Compound; Theory; Remark; ΔE_el for the reaction [eV]; ΔG at 200 °C with each gas at 1 bar [eV]; ΔG at 300 °C with each gas at 1 bar [eV]; ΔG at 400 °C with each gas at 1 bar [eV]
reaction WH2Cp2(g) + 13 O2(g) → W(s) + 10 CO2(g) + 6 H2O(g); RPBE//rev-vdW-DF2; this method missed its lab check, putting depositions too far uphill; -54.70; -55.34; -55.58; -55.83
reaction of TiF₄(g) with 2 Si₂Cl₆(g) and 6 H₂(g) to give TiSi₂(s), 2 SiF₂(g) and 12 HCl(g); optB88-vdW//rev-vdW-DF2; this method missed its lab check, putting depositions too far uphill; 11.73; 7.85; 7.07; 6.30